DFT results

The reaction BuSH → SBu* + H* (by S-H scission; BuSH = butanethiol) on (-111) facet of monoclinic HfO2 bearing 2.3 terminal and 2.3 bridging hydroxyl (OH) groups per square nanometer (10 Pa gas pressure, 1.31 nm² cell) was studied in transition-state theory on HSE06-D3(BJ)//r2SCAN+rVV10 (remark: r2SCAN+rVV10 missed its lab check on sticking probabilities; the product can fall back, so it assumes a further step that takes 1 s; with estimated vibrations), where its log10 of the net rate per site in s⁻¹ at 150 °C, ignoring competing reactions equals -0.2, its log10 of the net rate per site in s⁻¹ at 250 °C, ignoring competing reactions equals -1.8, its log10 of the net rate per site in s⁻¹ at 350 °C, ignoring competing reactions equals -3.7 and its log10 of the net rate per site in s⁻¹ at 450 °C, ignoring competing reactions equals -5.2.